{"compound": "Sn5GeSi2", "space_group": "Cm", "method": "GFN1-xTB (tight binding)", "lowest optical phonon at the zone centre (negative if imaginary) [cm⁻¹]": 17.99}
{"compound": "rhombohedral MgScAlO4 (magnesium scandium aluminum oxide)", "space_group": "R3m, no. 160", "system": "under an applied pressure of 8 GPa", "method": "rigid-ion Morse (force field)", "lowest optical phonon at the zone centre (negative if imaginary) [cm⁻¹]": 148.5}
{"compound": "orthorhombic B4N3P", "space_group": "Imm2, no. 44", "method": "PET-OMat-S+D3(BJ) (machine-learned potential)", "lowest optical phonon at the zone centre (negative if imaginary) [cm⁻¹]": -130.4}
{"compound": "rhombohedral ZnGeN2", "space_group": "R3m, no. 160", "method": "optB88-vdW", "lowest optical phonon at the zone centre (negative if imaginary) [cm⁻¹]": 127.8}
{"compound": "InAlAsSb", "space_group": "Pmm2", "system": "+1% biaxial strain in the (001) plane", "method": "PBE", "lowest optical phonon at the zone centre (negative if imaginary) [cm⁻¹]": 58.64}
{"compound": "rhombohedral SnGeSi6", "space_group": "R3m, no. 160", "system": "(0001) plane strained biaxially by +3.6%, remaining dimensions unchanged", "method": "SevenNet-0 (machine-learned potential)", "lowest optical phonon at the zone centre (negative if imaginary) [cm⁻¹]": 103.2}
{"compound": "O1-NiO2", "system": "-1% equibiaxial strain in (0001)", "method": "PBE+D3(BJ)", "lowest optical phonon at the zone centre (negative if imaginary) [cm⁻¹]": 487.1}
{"compound": "tetragonal NaZnAs (sodium zinc arsenide)", "space_group": "P4/nmm, no. 129", "method": "PBEsol", "lowest optical phonon at the zone centre (negative if imaginary) [cm⁻¹]": 58.27}
{"compound": "tetragonal NbP (niobium phosphide)", "space_group": "I4_1md, no. 109", "system": "+1.5% equibiaxial strain in (100)", "method": "PBEsol", "lowest optical phonon at the zone centre (negative if imaginary) [cm⁻¹]": 182.1}
{"compound": "Rb3TaO8", "space_group": "I-42m", "system": "on the lattice of Cs3TaO8", "method": "PBEsol", "lowest optical phonon at the zone centre (negative if imaginary) [cm⁻¹]": 15.10, "mean electronic relative permittivity": 2.597, "long-wavelength refractive index (mean over directions)": 1.611, "birefringence (extraordinary less ordinary index)": -0.004}
{"compound": "cubic Cd2SrIrO6 (cadmium strontium iridium oxide)", "space_group": "Fm-3m, no. 225", "method": "MACE-MPA-0 (machine-learned potential)", "lowest optical phonon at the zone centre (negative if imaginary) [cm⁻¹]": -236.5}
{"compound": "cubic ZrSiO4", "space_group": "F-43m, no. 216", "method": "SevenNet-l3i5 (machine-learned potential)", "lowest optical phonon at the zone centre (negative if imaginary) [cm⁻¹]": 52.36}
{"compound": "tetragonal In2GaSb3 (indium gallium antimonide)", "space_group": "I-4m2, no. 119", "method": "MACE-MPA-0 (machine-learned potential)", "lowest optical phonon at the zone centre (negative if imaginary) [cm⁻¹]": 44.83}
{"compound": "B1 InAs", "system": "-0.8% equibiaxial strain in (111)", "method": "PBEsol", "lowest optical phonon at the zone centre (negative if imaginary) [cm⁻¹]": 124.5}
{"compound": "orthorhombic CuInSSe", "space_group": "Pmm2, no. 25", "system": "-1.5% uniaxial deformation along [100]", "method": "PBEsol", "lowest optical phonon at the zone centre (negative if imaginary) [cm⁻¹]": 53.19}
{"compound": "trigonal Te", "space_group": "P3_121, no. 152", "system": "+2.4% equibiaxial strain in (0001)", "method": "r²SCAN+D3(BJ)-ATM", "lowest optical phonon at the zone centre (negative if imaginary) [cm⁻¹]": 84.15}
{"compound": "orthorhombic ScAlPAs", "space_group": "Pmn2_1, no. 31", "method": "PBEsol", "lowest optical phonon at the zone centre (negative if imaginary) [cm⁻¹]": 33.57}
{"compound": "rhombohedral NiBr2 (nickel bromide)", "space_group": "R-3m, no. 166", "system": "(0001) plane strained biaxially by +2.4%, remaining dimensions unchanged", "method": "CHGNet 0.3.0+D3(BJ) (machine-learned potential)", "lowest optical phonon at the zone centre (negative if imaginary) [cm⁻¹]": -28.92}
{"compound": "monoclinic ZrTi2PdSi4 (zirconium titanium palladium silicide)", "space_group": "Pm, no. 6", "method": "PET-OMat-S (machine-learned potential)", "lowest optical phonon at the zone centre (negative if imaginary) [cm⁻¹]": 67.89}
{"compound": "ZnNb2Se6", "space_group": "P42/mnm", "method": "PET-OMat-S (machine-learned potential)", "lowest optical phonon at the zone centre (negative if imaginary) [cm⁻¹]": -38.82}
{"compound": "tetragonal Li2PCl5", "space_group": "I4/m, no. 87", "method": "SevenNet-l3i5 (machine-learned potential)", "lowest optical phonon at the zone centre (negative if imaginary) [cm⁻¹]": -338.4}
{"compound": "delafossite CuScO2", "space_group": "R-3m, no. 166", "method": "PBEsol", "lowest optical phonon at the zone centre (negative if imaginary) [cm⁻¹]": 134.7, "mean electronic relative permittivity": 6.066}
{"compound": "TiN (titanium nitride)", "system": "uniaxial [001] strain of +2%, laterally clamped", "method": "MEAM (force field)", "lowest optical phonon at the zone centre (negative if imaginary) [cm⁻¹]": 411.0}
{"compound": "Li2NbOsS6", "space_group": "R-3", "method": "MACE-MPA-0 (machine-learned potential)", "lowest optical phonon at the zone centre (negative if imaginary) [cm⁻¹]": -93.68}
{"compound": "wurtzite AlN", "space_group": "P63mc", "method": "PBE", "lowest optical phonon at the zone centre (negative if imaginary) [cm⁻¹]": 237.4, "mean electronic relative permittivity": 4.543, "long-wavelength refractive index (mean over directions)": 2.131, "birefringence (extraordinary less ordinary index)": 0.052, "experiment": "electronic permittivity 4.6, refractive index 2.15 (wurtzite, 300 K, infrared)"}
{"compound": "orthorhombic Ge3Si5", "space_group": "Cmm2, no. 35", "system": "+1.6% uniaxial deformation along [010]", "method": "r²SCAN", "lowest optical phonon at the zone centre (negative if imaginary) [cm⁻¹]": 99.43}
{"compound": "WC-type NbN", "system": "-2.4% equibiaxial strain in (0001)", "method": "PBE", "lowest optical phonon at the zone centre (negative if imaginary) [cm⁻¹]": 533.0}
{"compound": "CuTe2Cl", "system": "atomically thin sheet", "method": "PBEsol", "lowest optical phonon at the zone centre (negative if imaginary) [cm⁻¹]": 43.13}
{"compound": "ε-FeSi", "method": "PET-OMat-S (machine-learned potential)", "lowest optical phonon at the zone centre (negative if imaginary) [cm⁻¹]": 207.8}
{"compound": "hexagonal In2ScLaO6 (indium scandium lanthanum oxide)", "space_group": "P-6m2, no. 187", "method": "PBE", "lowest optical phonon at the zone centre (negative if imaginary) [cm⁻¹]": -215.6}
{"compound": "orthorhombic intermetallic WMo", "space_group": "Cmmm, no. 65", "system": "(010) plane strained biaxially by +1.5%, remaining dimensions unchanged", "method": "PBE", "lowest optical phonon at the zone centre (negative if imaginary) [cm⁻¹]": 125.4}
{"compound": "monoclinic H4MgZnO4", "space_group": "C2/m, no. 12", "system": "uniaxial [010] strain of +1.5%, laterally clamped", "method": "PET-OMat-S+D3(BJ) (machine-learned potential)", "lowest optical phonon at the zone centre (negative if imaginary) [cm⁻¹]": 142.4}